Simulation summary

a free-standing (101) slab of polar orthorhombic (Pca21) Hf0.5Zr0.5O2 with 8 cation layers (polar axis c, Hf and Zr in alternate planes, with 2 H2O taken up on each face per 37 Å² cell) was studied in one-shot HSE06 on r2SCAN+rVV10 orbitals and geometries (remark: the same calculation in r2SCAN+rVV10 missed its lab check; includes the effect of the field from its faces' net charge; it may have no barrier to the lower form; only metastable), where its average adsorption energy E_ads per H2O molecule, referenced to the clean slab (negative if favourable) equals -1.553 eV.